DFT results

W2Mo in I4/mmm, (001) face, 4.7 Å slab
functional: EAM (force field)
surface energy: 3.20 J/m2

rock-salt scandium nitride, (001) face, 18.0 Å slab
functional: PET-MAD-S 1.6+D3(BJ) (machine-learned potential)
surface energy: 1.83 J/m2

HfN (hafnium nitride) in P63/mmc, (10-10) face, 10.8 Å slab
functional: r²SCAN
surface energy: 2.22 J/m2

L10 NiFe in P4/mmm, (110) surface, 8.8 Å film
functional: GGA-PBE
remark: doubtful: it includes the strain energy of another functional's geometry
surface energy: 2.38 J/m2

rock-salt PbSe in Fm-3m, (001) surface, 9.2 Å film
functional: GGA-PBE
remark: doubtful: it includes the strain energy of another functional's geometry
surface energy: 0.21 J/m2

Mg2Zn in C2/c, (001) face, 7.5 Å slab
functional: GGA-PBE
surface energy: 0.59 J/m2

MgGePAs in R3m, (11-20) face, 6.0 Å slab
functional: PBE+D3
remark: doubtful: it includes the strain energy of another functional's geometry
surface energy: 0.59 J/m2

alpha-cobalt in P63/mmc, (0001) face, 5.9 Å slab
functional: EAM (force field)
surface energy: 1.97 J/m2
measured: Co (β (HCP), P63/mmc): mean surface energy 2.1 J/m²

RhNiAl2 in P4/mmm, (110) face, 8.3 Å slab
functional: optB88-vdW
remark: doubtful: it includes the strain energy of another functional's geometry
surface energy: 1.73 J/m2

LaNiBP in P4/nmm, (100) surface, 8.1 Å film
functional: MACE-MPA-0 (machine-learned potential)
surface energy: 1.03 J/m2

L21 ScCu2In, (110) face, 6.7 Å slab
functional: GGA-PBEsol
surface energy: 1.51 J/m2

ThRh2 in P63/mmc, (10-10) surface, 16.2 Å film
functional: GGA-PBEsol
surface energy: 1.75 J/m2

Ru2CoPtAl4 in P4/mmm, (110) surface, 4.2 Å film
functional: r²SCAN
remark: doubtful: it includes the strain energy of another functional's geometry
surface energy: 2.19 J/m2

Li2SbNbO6 in Amm2, (010) face, 10.0 Å slab
functional: PW91
remark: doubtful: it includes the strain energy of another functional's geometry
surface energy: 0.14 J/m2

NiRu in P4/mmm, (110) surface, 9.0 Å film
functional: GGA-PBEsol
surface energy: 2.95 J/m2

TiMoN2 in P-6m2, (11-20) face, 8.6 Å slab
functional: PET-OMAD-S (machine-learned potential)
surface energy: 2.78 J/m2